First-principles data

At the r2SCAN+U level, a (010)-oriented surface of monoclinic calcium vanadium oxide CaV2O4 [P21/c, No. 14] shows an adsorption energy of atomic hydrogen on a surface anion of -0.68 eV.
At the r2SCAN+U level, the (100) surface of Zn2CoTeO6 [C2/c] shows an adsorption energy of atomic hydrogen on a surface anion of 0.23 eV.
According to r2SCAN+U, the (010) surface of Li3CrO4 [Pmn21] has an adsorption energy of atomic hydrogen on a surface anion of -0.55 eV.
At the r2SCAN+U level, a (001)-oriented surface of orthorhombic rubidium vanadium oxide Rb2VO3 [Cmcm, No. 63] shows an adsorption energy of atomic hydrogen on a surface anion of 0.42 eV.
At the r2SCAN+U level, a (011)-oriented surface of triclinic barium vanadium oxide BaVO3 [P1, No. 1] shows an adsorption energy of atomic hydrogen on a surface anion of -1.09 eV.
According to DFT-r2SCAN, a (10-10)-oriented surface of hexagonal barium iron tungsten oxide Ba3Fe2WO9 [P63mc, No. 186] has an adsorption energy of atomic hydrogen on a surface anion of -0.37 eV.
According to r2SCAN+U, a (10-1)-oriented surface of monoclinic yttrium molybdenum oxide Y5Mo2O12 [C2, No. 5] has an adsorption energy of atomic hydrogen on a surface anion of -0.79 eV.
According to r2SCAN+U, a (010)-oriented surface of orthorhombic magnesium vanadium oxide Mg2VO3 [Immm, No. 71] (on: anion) has an adsorption energy of atomic hydrogen on a surface anion of 1.68 eV.
According to r2SCAN+U, a (110)-oriented surface of orthorhombic barium vanadium oxide BaV6O11 [Cmcm, No. 63] has an adsorption energy of atomic hydrogen on a surface anion of -0.48 eV.
According to r2SCAN+U, the (112) surface of PbCeV2O8 [I-4] (on: anion) has an adsorption energy of atomic hydrogen on a surface anion of -1.46 eV.
According to DFT-r2SCAN, a (01-12)-oriented surface of rhombohedral barium cerium manganese oxide Ba4CeMn3O12 [R-3m, No. 166] has an adsorption energy of atomic hydrogen on a surface anion of -0.96 eV.
At the r2SCAN+U level, a (110)-oriented surface of tetragonal strontium samarium cobalt oxide SrSmCoO4 [I4mm, No. 107] shows an adsorption energy of atomic hydrogen on a surface anion of -1.86 eV.
According to r2SCAN+U, a (01-12)-oriented surface of rhombohedral vanadium molybdenum oxide V3MoO6 [R3, No. 146] has an adsorption energy of atomic hydrogen on a surface anion of -0.01 eV.
According to r2SCAN+U with 0 eV on Mo, a (100)-oriented surface of orthorhombic yttrium molybdenum oxide YMoO3 [Pnma, No. 62] (on: anion, u: Mo 0) has an adsorption energy of atomic hydrogen on a surface anion of 0.08 eV.
According to DFT-r2SCAN, a (221)-oriented surface of monoclinic Y2MoO6 (on: anion) has an adsorption energy of atomic hydrogen on a surface anion of -0.99 eV.
At the r2SCAN+U level, a (100)-oriented surface of double perovskite Ba2MnWO6 (on: anion) shows an adsorption energy of atomic hydrogen on a surface anion of 0.18 eV.